DFT results

Sc diffusion along the [11̄00] symmetric tilt boundary with a (112̄1) boundary plane in hcp Ru
functional: DFT (PBEsol)
remark: the same calculation in r2SCAN missed its lab check
energy penalty for substitutional occupancy by Sc relative to its most stable state there: 0.00 eV
energy of the Sc_Ru–V_Ru pair relative to the most stable Sc state there: 1.48 eV